compound & symmetry & theory & volume correction ΔV/V from AFQMC [%] \\
\hline
AlSiCN & P3m1 & AFQMC on the volume (against r2SCAN) & 0.7 \\